First-principles data

SnZnSe₂, ultrathin sheet, +2.4% equibiaxial in-plane strain
functional: HSE06@PBE
remark: doubtful
electron affinity: 4.25 eV